Computed values

amorphous InGaZnO4, O atom (bonded to 1 In and 2 Ga; 3.85 Å from the defect) at interstitial H (charge +1; as a hydroxyl; nearest metals In at 2.5 Å, In at 2.7 Å, Ga at 2.7 Å, Ga at 2.9 Å and In at 3.1 Å) by LAK on r2SCAN geometries (remark: such values missed their lab check; a learned potential made the glass) -> C_Q (e²qQ/h) of ¹⁷O 4.49 MHz